First-principles data

Within r2SCAN+U, barium manganese niobate (P-3m1, No. 164) is found to have a formation energy per atom of -3.16 eV/atom. Nb4O8Zr (P63/mmc, No. 194) was studied in DFT-r2SCAN, where its formation energy per atom equals -2.81 eV/atom. Within DFT-r2SCAN, Ba3Dy4O9 (R3, No. 146) is found to have a formation energy per atom of -3.50 eV/atom. Within DFT-r2SCAN, Cr3IrO6F2 (Cmmm) is found to have a formation energy per atom of -2.13 eV/atom. ordered PdTe0.5Se1.5 (P1, No. 1) was studied in DFT-r2SCAN, where its formation energy per atom equals -0.31 eV/atom. Co4O12Ra3Rb (Pmm2, No. 25) was studied in r2SCAN+U, where its formation energy per atom equals -1.69 eV/atom. Within DFT-r2SCAN, Al3Fe3MnV (P4/nmm, No. 129) is found to have a formation energy per atom of -0.24 eV/atom. Within r2SCAN+rVV10, BaFe2O4·H2O (Cm, No. 8) is found to have a formation energy per atom of -1.83 eV/atom. Br4CuLa (I41/amd, No. 141) (nonmagnetic calculation) was studied in r2SCAN+rVV10, where its formation energy per atom equals -1.56 eV/atom. Experiment gives Na2S2O7 (P-1) a formation enthalpy of -1925.1 kJ/mol (298 K). Within DFT-PBE, Na2S2O7 (P1) is found to have a formation energy per atom of -1.58 eV/atom. NiVO(PO4) (C2/c) was studied in DFT-r2SCAN, where its formation energy per atom equals -2.22 eV/atom. Within r2SCAN+rVV10, AlNaP8 (P-1, No. 2) is found to have a formation energy per atom of -0.24 eV/atom. Within DFT-PBE, CaScGeSi (Pmmn) is found to have a formation energy per atom of -0.68 eV/atom. Within DFT-r2SCAN, Mn2TaGa (Fm-3m) is found to have a formation energy per atom of -0.15 eV/atom. RuSc2Te2 (I-42d, No. 122) was studied in DFT-r2SCAN, where its formation energy per atom equals -0.99 eV/atom. lutetium oxyhydride (P4/nmm, No. 129) was studied in DFT-r2SCAN, where its formation energy per atom equals -2.45 eV/atom.